CaEu4F10 [Immm] by r2SCAN → d_NN(Ca–F) 2.37 Å, d_NN(Eu–F) 2.49 Å
Ti5AuAl2 [I4/mmm] by r2SCAN → closest Al–Al contact distance 2.83 Å, d_NN(Ti–Au) 2.83 Å, closest Ti–Ti contact distance 2.83 Å
MgPd7As2Te2 [I4/mmm] by r2SCAN → d_NN(Pd–As) 2.44 Å, d_NN(Pd–Te) 2.70 Å, d_NN(Mg–Pd) 2.79 Å
TiMo2Cr [F-43m] by r2SCAN → closest Mo–Mo contact distance 2.68 Å, d_NN(Ti–Cr) 2.68 Å, d_NN(Ti–Mo) 2.68 Å
YCu4Ge2 [Cmmm] by r2SCAN → d_NN(Cu–Ge) 2.38 Å, d_NN(Y–Ge) 3.10 Å
KMg(NH)(NH2) [Pnma] by r2SCAN → d_NN(N–H) 1.02 Å, d_NN(Mg–N) 2.07 Å, d_NN(K–N) 2.94 Å
LiPdH [P4/mmm] by r2SCAN → d_NN(Li–H) 1.96 Å, d_NN(Pd–H) 1.96 Å
MnFeNiAl [F-43m] by r2SCAN → d_NN(Fe–Al) 2.48 Å, d_NN(Mn–Fe) 2.48 Å, d_NN(Mn–Ni) 2.48 Å
Zr2V3Si [P63/mmc] by r2SCAN → closest V–V contact distance 2.50 Å, d_NN(V–Si) 2.65 Å, d_NN(Zr–V) 2.99 Å
Y2O2Se (yttrium oxyselenide) [P63/mmc] by r2SCAN → d_NN(Y–O) 2.28 Å, d_NN(Y–Se) 2.98 Å
Rh2Ir3Pt2 [Cmmm] by r2SCAN → closest Pt–Pt contact distance 2.62 Å, d_NN(Rh–Ir) 2.66 Å, closest Ir–Ir contact distance 2.67 Å
YCo4Ge6 [I-42m] by r2SCAN → d_NN(Co–Ge) 2.27 Å, d_NN(Y–Co) 2.96 Å
LaSc(PO4)2 [P-3m1] by r2SCAN → d_NN(P–O) 1.52 Å, d_NN(Sc–O) 2.07 Å, d_NN(La–O) 2.58 Å
Ca2YSbO6 [R3] by r2SCAN → d_NN(Sb–O) 1.98 Å, d_NN(Y–O) 2.19 Å, d_NN(Ca–O) 2.31 Å
NiMnSe3 [R-3] by r2SCAN → d_NN(Ni–Se) 2.44 Å, d_NN(Mn–Se) 2.51 Å
Ta2IrGa3 [P63/mmc] by r2SCAN → closest Ga–Ga contact distance 2.47 Å, d_NN(Ir–Ga) 2.52 Å, closest Ta–Ta contact distance 2.86 Å
KLi2I3 [P-4m2] by r2SCAN+rVV10 → d_NN(Li–I) 2.73 Å, d_NN(K–I) 3.69 Å
KTi2Se4 [P2/m] by r2SCAN+rVV10 → d_NN(Ti–Se) 2.56 Å, d_NN(K–Se) 3.24 Å
BaAg2GeSe2S2 [C2] by r2SCAN+rVV10 → d_NN(Ge–S) 2.22 Å, d_NN(Ge–Se) 2.35 Å, d_NN(Ag–S) 2.57 Å, d_NN(Ba–S) 3.28 Å
Cs4GaBr7 [C2] by r2SCAN+rVV10 → d_NN(Ga–Br) 2.33 Å, d_NN(Cs–Br) 3.44 Å
RbZn2AsH2 [Cmcm] by r2SCAN → d_NN(Zn–H) 1.75 Å, d_NN(Zn–As) 2.53 Å, d_NN(Rb–H) 3.35 Å
Cs2RbOF [Cmcm] by r2SCAN+rVV10 → d_NN(Rb–F) 2.74 Å, d_NN(Rb–O) 2.78 Å, d_NN(Cs–O) 2.82 Å
Hf3Ga3Al2 [Cmcm] by r2SCAN → d_NN(Ga–Al) 2.48 Å, d_NN(Hf–Ga) 2.79 Å
BaPd3Bi [Imma] by r2SCAN+rVV10 → d_NN(Pd–Bi) 2.68 Å, closest Pd–Pd contact distance 2.76 Å, d_NN(Ba–Pd) 3.34 Å
Sr2AgO3 [Immm] by r2SCAN → d_NN(Ag–O) 2.08 Å, d_NN(Sr–O) 2.45 Å
LaY2ScTe4 [P2/m] by r2SCAN+rVV10 → d_NN(Y–Te) 3.02 Å, d_NN(Sc–Te) 3.03 Å, d_NN(La–Te) 3.15 Å
LaZn2Al [Amm2] by r2SCAN → closest Zn–Zn contact distance 2.51 Å, closest Al–Al contact distance 2.60 Å, d_NN(Zn–Al) 2.62 Å, d_NN(La–Al) 3.11 Å, d_NN(La–Zn) 3.12 Å
Rb5Zr4F21 [P21] by r2SCAN → d_NN(Zr–F) 1.97 Å, d_NN(Rb–F) 2.73 Å
Ag3Au6In [P21/m] by r2SCAN → d_NN(Au–In) 2.83 Å, closest Au–Au contact distance 2.85 Å, d_NN(Ag–Au) 2.87 Å
PdTh2Se4 [Fdd2] by r2SCAN+rVV10 → d_NN(Pd–Se) 2.52 Å, d_NN(Th–Se) 2.94 Å
C12H10Cl2N2O6 [P-1] by r2SCAN+rVV10 → d_NN(H–O) 1.01 Å, d_NN(H–N) 1.02 Å, d_NN(C–H) 1.08 Å, d_NN(C–O) 1.22 Å, closest C–C contact distance 1.38 Å, d_NN(C–Cl) 1.73 Å
SrLaY2Se4 [P2/m] by r2SCAN+rVV10 → d_NN(Y–Se) 2.89 Å, d_NN(Sr–Se) 3.03 Å, d_NN(La–Se) 3.04 Å